Crystal  Case  Theory  Remark  Result
elementary step *SiCl₂OC(CH₃)(CHC(CH₃)(O)) → *acac + *SiCl₂ over CoSi₂(111) (Si-terminated)  acac: acetylacetonate  harmonic transition-state theory on rev-vdW-DF2  this method missed its lab check on barriers  log10 of the forward rate coefficient in s⁻¹ at 200 °C 7.9; log10 of the forward rate coefficient in s⁻¹ at 300 °C 9.1; log10 of the forward rate coefficient in s⁻¹ at 400 °C 10.0; log10 of the reverse rate constant in s⁻¹ at 300 °C, per site at unit coverages 11.4
reaction ZrCl4* + SiH3* → ZrCl3* + SiH3Cl* on Si-terminated ZrSi2(021) (axes c < a < b)  -  harmonic transition-state theory on rev-vdW-DF2  this method missed its lab check on barriers; the saddle has no imaginary mode on a rigid slab  lg(kf/s⁻¹) at 200 °C, site-normalised, unit coverages 1.7; lg(kf/s⁻¹) at 300 °C, site-normalised, unit coverages 3.5; lg(kf/s⁻¹) at 400 °C, site-normalised, unit coverages 4.7; log10 of the reverse rate constant in s⁻¹ at 300 °C, per site at unit coverages 10.1
the reaction MoOI2* → MoOI* + I* on Si-terminated hexagonal MoSi2(10-11)  -  harmonic transition-state theory on RPBE//rev-vdW-DF2  the barrier may be too low, as DFT didn't follow the whole path  log10 of the forward rate coefficient in s⁻¹ at 200 °C 6.1; log10 of the forward rate coefficient in s⁻¹ at 300 °C 7.1; log10 of the forward rate coefficient in s⁻¹ at 400 °C 7.9
the reaction MoCp(CO)2(NO)* → Mo(cyclo[CCHCHCHCH])(CO)2(NO)* + H* on Mo(110)  -  harmonic transition-state theory on optB88-vdW//rev-vdW-DF2  the same calculation in rev-vdW-DF2 missed its lab check on barriers; it probably has a faster way to split  log10 of the forward rate coefficient in s⁻¹ at 200 °C -7.6; log10 of the forward rate coefficient in s⁻¹ at 300 °C -4.1; log10 of the forward rate coefficient in s⁻¹ at 400 °C -1.6; log10 of the reaction probability per gas-surface collision at 300 °C 0.0
the reaction Ti(CH3CH(CH3)O)4(NH)* → Ti(CH3CH(CH3)OH)(CH3CH(CH3)O)3N* on N/Ti-terminated TiN(100)  -  harmonic transition-state theory on optB88-vdW//rev-vdW-DF2  the same calculation in rev-vdW-DF2 missed its lab check on barriers  log10 of the forward rate coefficient in s⁻¹ at 200 °C -1.9; log10 of the forward rate coefficient in s⁻¹ at 300 °C 0.6; log10 of the forward rate coefficient in s⁻¹ at 400 °C 2.4; log10 of the reverse rate coefficient in s⁻¹ at 300 °C 11.9
surface step Rh(C₂H₅)(PF₃)₂* + H* → Rh(PF₃)₂* + C₂H₆* on the (111) face of rhodium  -  harmonic transition-state theory on r2SCAN+rVV10//rev-vdW-DF2  the same calculation in rev-vdW-DF2 missed its lab check on barriers; the slab's lower magnetic state isn't used  lg(kf/s⁻¹) at 200 °C, site-normalised, unit coverages 4.3; lg(kf/s⁻¹) at 300 °C, site-normalised, unit coverages 5.9; lg(kf/s⁻¹) at 400 °C, site-normalised, unit coverages 7.0; log10 of the reverse rate constant in s⁻¹ at 300 °C, per site at unit coverages 7.6
reaction Rh(PF₃)₂* + AlH₃Cl* → RhH(PF₃)₂* + AlH₂Cl* on the Al/Rh-terminated RhAl(110) surface  -  harmonic transition-state theory on r2SCAN+rVV10//rev-vdW-DF2  the same calculation in rev-vdW-DF2 missed its lab check on barriers; only an estimate, as no saddle converged  lg(kf/s⁻¹) at 200 °C, site-normalised, unit coverages -6.4; lg(kf/s⁻¹) at 300 °C, site-normalised, unit coverages -3.1; lg(kf/s⁻¹) at 400 °C, site-normalised, unit coverages -0.7; log10 of the reverse rate constant in s⁻¹ at 300 °C, per site at unit coverages -6.8
reaction AlH2(acac)* → AlH(acac)* + H* on Al/Sc-terminated Al3Sc(111)  acac: acetylacetonate  harmonic transition-state theory on optB88-vdW//rev-vdW-DF2  the same calculation in rev-vdW-DF2 missed its lab check on barriers  log10 of the forward rate coefficient in s⁻¹ at 200 °C 10.1; log10 of the forward rate coefficient in s⁻¹ at 300 °C 10.6; log10 of the forward rate coefficient in s⁻¹ at 400 °C 11.0; log10 of the reverse rate constant in s⁻¹ at 300 °C, per site at unit coverages 7.5; log10 of the reaction probability per gas-surface collision at 300 °C 0.0